Calculated properties

Q: What does r2SCAN+rVV10 give for a substrate-free Hf0.5Zr0.5O2 film 7 cation layers thick, cut parallel to the (011) plane of the non-polar Pbcn crystal (orientation given in the axes of a 4.9 × 5.7 × 5.2 Å cell, Hf planes alternating with Zr planes, both faces clean) (remark: not checked against measurements)?
A: The σ_surf along the 4.95 Å cell vector (tension-positive convention) is -2.47 N/m, the surface stress f_⊥ (perpendicular to the 4.95 Å cell edge, positive for tension) is -0.82 N/m and the surface shear stress magnitude along the 4.95 Å cell vector is 0.15 N/m.